Simulation summary

At the DFT (LDA) level, the Sc-Pd-Ni compound Sc3PdNi2 (space group #123) shows an electronic DOS in a window of about ±0.2 eV centered on the Fermi energy of 0.630 states/eV per atom.

At the DFT (r2SCAN) level, Pb2SnHgS4 (space group P2/m) shows an electronic DOS in a window of about ±0.2 eV centered on the Fermi energy of 0.089 states/eV per atom.

At the DFT-PBEsol level, Sb2InSn (space group #123) (remark: doubtful: the k-mesh, or the interpolation on it, may be too coarse) shows an electronic DOS in a window of about ±0.2 eV centered on the Fermi energy of 0.533 states/eV per atom and a mean Fermi velocity ⟨vF⟩ of 8.273 10⁵ m/s.

At the DFT (r2SCAN) level, the Nb-Au compound NbAu2 (space group #71) shows an electronic DOS in a window of about ±0.2 eV centered on the Fermi energy of 0.455 states/eV per atom and a mean Fermi velocity ⟨vF⟩ of 4.550 10⁵ m/s.

At the rev-vdW-DF2 level, Ti3S5Te (space group #157) shows an electronic DOS in a window of about ±0.2 eV centered on the Fermi energy of 0.275 states/eV per atom, a Voigt–Reuss–Hill shear modulus of 25.60 GPa, a Hill-averaged Young's modulus of 61.38 GPa, an elastic modulus C11 of 119.3 GPa, an elastic modulus C12 of 22.35 GPa and an elastic modulus C13 of 10.55 GPa.

At the DFT-PBEsol level, MgCuSTe (space group P4/mmm) (at 3 GPa) shows an electronic DOS in a window of about ±0.2 eV centered on the Fermi energy of 0.400 states/eV per atom and a mean Fermi velocity ⟨vF⟩ of 5.514 10⁵ m/s.

According to DFT (r2SCAN), MoWPt4 (space group C2/m) (-0.8% biaxial strain in the (100) plane) has an electronic DOS in a window of about ±0.2 eV centered on the Fermi energy of 0.538 states/eV per atom, an E(ε) − E(0) of 3.863 meV/atom and a mean in-plane stress σ∥ (positive = tensile) of -5.171 GPa.

At the hybrid DFT (HSE06) level, Ca6AlSnO2 (space group Fm-3m) (+3% biaxial strain in the (001) plane) shows an electronic DOS in a window of about ±0.2 eV centered on the Fermi energy of 0.249 states/eV per atom.